Task: estimate the PBE+D3(BJ) result for tetragonal Cl2 Fe2 O5 Sr3 [I4/mmm].
Answer: energy of formation -2.25 eV per atom

Task: estimate the DFT-PBE result for AgGaOS [R3m] (remark: doubtful: it includes the strain energy of another functional's geometry).
Answer: energy of formation -0.53 eV per atom

Q: What does PBEsol+D3(BJ) give for orthorhombic C1 Se6 Sn2 [C222]?
A: The energy of formation is 0.38 eV per atom.

Task: estimate the SevenNet-0 (machine-learned potential) result for monoclinic B1 Cu1 O2 [P2₁/c].
Answer: energy of formation -1.59 eV per atom

Q: What does DFT-PBE give for tetragonal In1 S1 [I4/mcm] (remark: doubtful: it includes the strain energy of another functional's geometry)?
A: The energy of formation is -0.44 eV per atom.
When In1 S1 (Pnnm) is measured, the formation enthalpy is -138.1 kJ/mol (298.15 K).

Task: estimate the r2SCAN+rVV10 result for Ba3ZrTi2O9 [Pmm2] (remark: doubtful: it includes the strain energy of another functional's geometry).
Answer: energy of formation -3.57 eV per atom

Q: What does DFT-PBE give for trigonal Co1 Mn1 Ni1 [P3m1] (remark: doubtful: it includes the strain energy of another functional's geometry)?
A: The energy of formation is 0.11 eV per atom.

Task: estimate the DFT-PBEsol result for orthorhombic O5 Ta1 V1 [Pmn2₁].
Answer: energy of formation -2.60 eV per atom

Task: estimate the DFT-PBE result for rhombohedral Ge1 Te2 Zn1 [R3̄m].
Answer: energy of formation -0.12 eV per atom

Q: What does DFT-r2SCAN give for Mo2SiGe3 [Pm]?
A: The energy of formation is -0.21 eV per atom.

Task: estimate the DFT (LDA) result for hexagonal ordered W₀.₂₅Mo₀.₇₅Se₂ [P6̄m2] (remark: doubtful: it includes the strain energy of another functional's geometry).
Answer: energy of formation -0.69 eV per atom

Q: What does PBE+D3 give for orthorhombic As1 B4 N3 [Imm2] (remark: doubtful: it includes the strain energy of another functional's geometry)?
A: The energy of formation is -0.22 eV per atom.